Simulation summary

1. B2H6/β-Si3N4(0001) adsorption system, bare surface, molecular adsorption, coverage 0.67 nm⁻²: r2SCAN+rVV10 (remark: the surface is metastable, as it has a lower form; at best metastable, as a reacted form is lower in r2SCAN+rVV10) shortest H(adsorbate)-Si(surface) bond length 1.70 angstrom, largest Δr(B–H) upon adsorption 0.056 angstrom
2. H adatom on Ni-terminated δ-Ni2Si(100) (b < a < c setting) with 15.3 Si nm⁻² preadsorbed, periodic surface cell of 1.05 square nanometres: rev-vdW-DF2 shortest adsorbate-to-substrate H–Si bond distance 1.51 angstrom
3. H_ad on the Si-terminated Mo3Si(110) slab already carrying 5.9 O adatoms per nm², periodic surface cell of 1.35 square nanometres: rev-vdW-DF2 shortest adsorbate-to-substrate H–Si bond distance 1.51 angstrom